Computed values

BiPtBa (P-6m2, hexagonal) was studied in r2SCAN+rVV10, where its resistivity–mean free path product equals 18.5 10⁻¹⁶ Ω m², its ρλ along the best axis equals 15.2 10⁻¹⁶ Ω m², its ρ0λ along the worst transport axis equals 32.7 10⁻¹⁶ Ω m² and its majority-minus-minority spin polarisation of the current equals 0.00 %.

palladosilicide (Pd2Si) was studied in GGA-PBEsol, where its resistivity–mean free path product equals 19.2 10⁻¹⁶ Ω m², its ρλ along the best axis equals 14.6 10⁻¹⁶ Ω m², its ρ0λ along the worst transport axis equals 22.7 10⁻¹⁶ Ω m² and its majority-minus-minority spin polarisation of the current equals 0.00 %.

MnCu3 (P4/mmm) was studied in r²SCAN, where its resistivity–mean free path product equals 11.9 10⁻¹⁶ Ω m², its ρλ along the best axis equals 9.3 10⁻¹⁶ Ω m², its ρ0λ along the worst transport axis equals 27.9 10⁻¹⁶ Ω m² and its majority-minus-minority spin polarisation of the current equals 0.00 %.

Within r²SCAN, Ta3SeS8 (P21/m, monoclinic) is found to have a resistivity–mean free path product of 19.6 10⁻¹⁶ Ω m², a ρλ along the best axis of 9.6 10⁻¹⁶ Ω m², a ρ0λ along the worst transport axis of 177.7 10⁻¹⁶ Ω m² and a majority-minus-minority spin polarisation of the current of 0.00 %.

FeB-type HfSi was studied in r²SCAN, where its resistivity–mean free path product equals 32.2 10⁻¹⁶ Ω m², its ρλ along the best axis equals 29.3 10⁻¹⁶ Ω m², its ρ0λ along the worst transport axis equals 35.2 10⁻¹⁶ Ω m² and its majority-minus-minority spin polarisation of the current equals 0.00 %.

Sn5SbAs4 (R-3m, rhombohedral) was studied in r²SCAN, where its resistivity–mean free path product equals 12.0 10⁻¹⁶ Ω m², its ρλ along the best axis equals 11.8 10⁻¹⁶ Ω m², its ρ0λ along the worst transport axis equals 12.5 10⁻¹⁶ Ω m² and its majority-minus-minority spin polarisation of the current equals 0.00 %.

Ga6ON5 (P3m1) was studied in r²SCAN, where its resistivity–mean free path product equals 45.1 10⁻¹⁶ Ω m², its ρλ along the best axis equals 32.7 10⁻¹⁶ Ω m², its ρ0λ along the worst transport axis equals 188.9 10⁻¹⁶ Ω m² and its majority-minus-minority spin polarisation of the current equals 0.00 %.

Within r2SCAN+rVV10, Y2LaSr2Se4I2 (P3m1, trigonal) is found to have a resistivity–mean free path product of 32.7 10⁻¹⁶ Ω m², a ρλ along the best axis of 21.8 10⁻¹⁶ Ω m² and a majority-minus-minority spin polarisation of the current of 0.00 %.

Within r2SCAN+rVV10, Bi9Sb4As3 (R-3m, rhombohedral) is found to have a resistivity–mean free path product of 36.9 10⁻¹⁶ Ω m², a ρλ along the best axis of 35.7 10⁻¹⁶ Ω m², a ρ0λ along the worst transport axis of 39.4 10⁻¹⁶ Ω m² and a majority-minus-minority spin polarisation of the current of 0.00 %.

LiY2Mg2AlB12 (Pnma) was studied in r²SCAN, where its resistivity–mean free path product equals 32.0 10⁻¹⁶ Ω m², its ρλ along the best axis equals 13.4 10⁻¹⁶ Ω m², its ρ0λ along the worst transport axis equals 119.1 10⁻¹⁶ Ω m² and its majority-minus-minority spin polarisation of the current equals 0.00 %.

Within r²SCAN, Ag2Mn (Immm, orthorhombic) is found to have a resistivity–mean free path product of 10.6 10⁻¹⁶ Ω m², a ρλ along the best axis of 10.3 10⁻¹⁶ Ω m², a ρ0λ along the worst transport axis of 11.0 10⁻¹⁶ Ω m² and a majority-minus-minority spin polarisation of the current of 52 %.

SnPbSbO6 (P312, trigonal) was studied in r²SCAN, where its resistivity–mean free path product equals 27.8 10⁻¹⁶ Ω m², its ρλ along the best axis equals 22.2 10⁻¹⁶ Ω m², its ρ0λ along the worst transport axis equals 31.8 10⁻¹⁶ Ω m² and its majority-minus-minority spin polarisation of the current equals 0.00 %.

Within r²SCAN, anti-ThCr2Si2-type BiLa2O2 is found to have a resistivity–mean free path product of 28.7 10⁻¹⁶ Ω m², a ρλ along the best axis of 19.1 10⁻¹⁶ Ω m² and a majority-minus-minority spin polarisation of the current of 0.00 %.

TaC (P63/mmc) was studied in r2SCAN+rVV10, where its resistivity–mean free path product equals 17.7 10⁻¹⁶ Ω m², its ρλ along the best axis equals 17.6 10⁻¹⁶ Ω m², its ρ0λ along the worst transport axis equals 17.8 10⁻¹⁶ Ω m² and its majority-minus-minority spin polarisation of the current equals 0.00 %.

Within r²SCAN, Na5As3 (P4/mmm, tetragonal) is found to have a resistivity–mean free path product of 17.1 10⁻¹⁶ Ω m², a ρλ along the best axis of 11.4 10⁻¹⁶ Ω m² and a majority-minus-minority spin polarisation of the current of 0.00 %.

Within r²SCAN, Cu2YLa2O4Se2 (I4/mmm, tetragonal) is found to have a resistivity–mean free path product of 39.7 10⁻¹⁶ Ω m², a ρλ along the best axis of 28.6 10⁻¹⁶ Ω m², a ρ0λ along the worst transport axis of 179.7 10⁻¹⁶ Ω m² and a majority-minus-minority spin polarisation of the current of 0.00 %.